First-principles data

r2SCAN+rVV10 gives C₂₁H₂₄O₈S₂ [P1, #1] a hole effective mass mh* at 3° from [100] of 3.8 m₀ and a hole effective mass mh* at 8° from the b* axis of 34 m₀.
DFT-r2SCAN predicts that Hf₂ON₂ [C2/m, #12] has a hole effective mass at 27 degrees from the direction perpendicular to the ab plane of 0.79 m₀, a hole effective mass along the b axis of 1.0 m₀ and a hole effective mass along [101̄] of 2.0 m₀.
r2SCAN+U+rVV10 gives MnSn₂O₂Br₂ [C2/m, #12] an effective hole mass along a direction tilted 12° from the normal to the b–c plane of 1.0 m₀, a hole effective mass along the b axis of 2.0 m₀ and a valence-band hole effective mass at an angle of 12° to c of 2.1 m₀.
r2SCAN+rVV10 predicts that C₁₈H₁₇N₃O [P2₁, #4] has a hole effective mass along [101̄] of 24 m₀ and a hole effective mass along the b axis of 27 m₀.
DFT-r2SCAN predicts that ZnSn2O2(PO4)2 [Fdd2] has a hole eff. mass (c direction) of 8.0 m₀, a hole effective mass along the a axis of 13 m₀ and a hole effective mass along the b axis of 39 m₀.
DFT-r2SCAN predicts that TaNbO5 [P21/c] has a hole effective mass along the b axis of 1.8 m₀, a hole eff. mass (c direction) of 7.0 m₀ and a mh* normal to the bc plane of 22 m₀.
r2SCAN+U+rVV10 gives Cs4FeO3 [P-1] an effective hole mass 17° away from the [11̄1] direction of 12 m₀.
DFT-r2SCAN predicts that NiFeSe₄ [P2₁/c, #14] has a hole effective mass along the b axis of 1.4 m₀, a hole effective mass at 12 degrees from the direction perpendicular to the ab plane of 1.7 m₀ and a hole effective mass mh* at 12° from [100] of 4.5 m₀.
r2SCAN+U+rVV10 gives TlPbMn₂Cl₈ [P3̄, #147] a hole effective mass in the ab plane of 5.2 m₀ and a hole eff. mass (c direction) of 3.1 m₀.
DFT-r2SCAN predicts that Ca₂InTaO₆ [C2/m, #12] has a hole effective mass at 9 degrees from the direction perpendicular to the ab plane of 1.8 m₀, a hole effective mass along the b axis of 2.1 m₀ and a hole effective mass mh* at 9° from [100] of 12 m₀.
r2SCAN+rVV10 predicts that BaCaMgSe₃ [Cmcm, #63] has a hole eff. mass (c direction) of 0.44 m₀, a hole effective mass along the a axis of 1.6 m₀ and a hole effective mass along the b axis of 4.2 m₀.
r2SCAN+rVV10 gives Tl₃La₂AcTe₆ [C2/m, #12] a hole effective mass at 2 degrees from the direction perpendicular to the ab plane of 0.27 m₀ and a hole effective mass perpendicular to that direction of 0.32 m₀.
r2SCAN+rVV10 predicts that Na3Tl3CdCl8 [R-3m] has a hole effective mass in the ab plane of 3.0 m₀ and a hole eff. mass (c direction) of 0.46 m₀.
r2SCAN+rVV10 predicts that C13H24N2O [P2/c] has a hole eff. mass (c direction) of 3.3 m₀, a mh* normal to the bc plane of 12 m₀ and a hole effective mass along the b axis of 47 m₀.
DFT-r2SCAN gives Cu₂MnSiS₄ [I4̄2m, #121] a hole effective mass in the ab plane of 1.8 m₀ and a hole eff. mass (c direction) of 2.3 m₀.
r2SCAN+U gives VOF [Pmn21] a hole eff. mass (c direction) of 1.3 m₀, a hole effective mass along the a axis of 2.1 m₀ and a hole effective mass along the b axis of 6.4 m₀.